{"compound": "a-SiO2 with an OH site density of 4.1 sites/nm²", "system": "reaction Ru(tmm)(CO)3 → Ru(tmm)(CO)2* + CO (Ru(tmm)(CO)3 = tricarbonyl(trimethylenemethane)ruthenium) at a full inhibitor layer of (3-aminopropyl)triethoxysilane (bound by APTES + H* → SiC7H18NO2* + C2H6O; 1.4 per nm²), in-plane cell area 1.45 nm², pressure of the gas 10 Pa", "method": "transition-state theory on rev-vdW-DF2//r2SCAN+rVV10", "remark": "not checked against measurements; from a constrained structure, not a true saddle; one patch of a glass that a learned potential made; the slab has a lower form; with estimated vibrations", "log10 of the rate constant of the reaction from the adsorbed state in s⁻¹ (250 °C)": -9.8}
{"compound": "amorphous Si3N4, surface groups: 4.3 NH2/nm² + 4.3 NH/nm²", "system": "reaction N-H* + Hf(NO3)4 → N-Hf(NO3)3* + HNO3 at a full inhibitor layer of acetylacetone (enol) (bound by Hacac + NH2* → C5H7O2* + NH3; 3.4 per nm²), in-plane cell area 1.16 nm², pressure of the gas 10 Pa", "method": "transition-state theory on optB88-vdW//r2SCAN+rVV10", "remark": "not checked against measurements; from a constrained structure, not a true saddle; its edge-sharing tetrahedra may be unusually reactive; one patch of a glass that a learned potential made; the slab has a lower form; with estimated vibrations", "log10 of the rate constant of the reaction from the adsorbed state in s⁻¹ (250 °C)": -37.5}
{"compound": "a-Al2O3 with an OH site density of 7.2 sites/nm²", "system": "reaction O-H* + HfCpCl3 → O-HfCl3* + CpH (HfCpCl3 = trichloro(cyclopentadienyl)hafnium), in-plane cell area 1.11 nm², pressure of the gas 10 Pa", "method": "transition-state theory on HSE06-D3(BJ)//r2SCAN+rVV10", "remark": "r2SCAN+rVV10 missed its lab check on sticking probabilities; a higher saddle may lie on the way; includes a surface proton's move; one patch of a glass that a learned potential made; other bonds change too; the slab has a lower form; with estimated vibrations", "log10 of the rate constant of the reaction from the adsorbed state in s⁻¹ (250 °C)": 0.9}
{"compound": "a-HfO2 with an OH site density of 6.7 sites/nm²", "system": "reaction C3H9Si* + H2O → C3H10OSi + H* at a full inhibitor layer of (diethylamino)trimethylsilane (bound by SiMe3(NEt2) + H* → SiC3H9* + C4H11N; 2.5 per nm²), in-plane cell area 1.19 nm², pressure of the gas 10 Pa", "method": "transition-state theory on HSE06-D3(BJ)//r2SCAN+rVV10", "remark": "r2SCAN+rVV10 missed its lab check on layers' densities and losses; one patch of a glass that a learned potential made; with estimated vibrations", "log10 of the rate constant of the reaction from the adsorbed state in s⁻¹ (250 °C)": -7.1}
{"compound": "pristine TiN(100)", "system": "reaction Mo(MeCp)(CO)2(NO) → Mo(MeCp)(CO)2(NO)* (between the inhibitors; Mo(MeCp)(CO)2(NO) = dicarbonyl(methylcyclopentadienyl)(nitrosyl)molybdenum) at a full inhibitor layer of acetylacetone (enol) (bound by Hacac → C5H7O2* + ½ H2; 3.4 per nm²), less one molecule per cell,, in-plane cell area 1.78 nm², pressure of the gas 10 Pa", "method": "transition-state theory on rev-vdW-DF2//r2SCAN+rVV10", "remark": "not checked against measurements; from a constrained structure, not a true saddle; the top may be a constrained point on the way into the layer; with estimated vibrations", "log10 of the rate constant of the reaction from the adsorbed state in s⁻¹ (250 °C)": 4.3}
{"compound": "clean (0001) surface of ruthenium", "system": "reaction [C2H3O2]* + Ru(EtCp)2 → EtCp* + [C2H3O2]Ru(EtCp)* (Ru(EtCp)2 = bis(ethylcyclopentadienyl)ruthenium) at a full inhibitor layer of acetic acid (bound by AcOH → C2H3O2* + ½ H2; 7.6 per nm²), in-plane cell area 1.57 nm², pressure of the gas 10 Pa", "method": "transition-state theory on optB88-vdW//r2SCAN+rVV10", "remark": "not checked against measurements; from a constrained structure, not a true saddle; its electronic state is in doubt; with estimated vibrations", "log10 of the rate constant of the reaction from the adsorbed state in s⁻¹ (250 °C)": -62.3}
{"compound": "clean (110) surface of molybdenum", "system": "reaction Ru(EtCp)2 → Ru(EtCp)* + EtCp* (Ru(EtCp)2 = bis(ethylcyclopentadienyl)ruthenium) at a full inhibitor layer of butanal (bound by butanal → C4H7O* + ½ H2; 5.9 per nm²), less one molecule per cell,, in-plane cell area 1.54 nm², pressure of the gas 10 Pa", "method": "transition-state theory on optB88-vdW//r2SCAN+rVV10", "remark": "not checked against measurements; from a constrained structure, not a true saddle; the inhibitors move aside, over an unknown barrier; with estimated vibrations", "log10 of the rate constant of the reaction from the adsorbed state in s⁻¹ (250 °C)": -52.8}
{"compound": "clean (110) surface of tungsten", "system": "reaction [C5H4N]* + Ru(EtCp)2 → EtCp* + [C5H4N]Ru(EtCp)* (Ru(EtCp)2 = bis(ethylcyclopentadienyl)ruthenium) at a full inhibitor layer of pyridine (bound by pyridine → C5H4N* + ½ H2; 4.7 per nm²), in-plane cell area 1.48 nm², pressure of the gas 10 Pa", "method": "transition-state theory on optB88-vdW//r2SCAN+rVV10", "remark": "not checked against measurements; from a constrained structure, not a true saddle; with estimated vibrations", "log10 of the rate constant of the reaction from the adsorbed state in s⁻¹ (250 °C)": -45.2}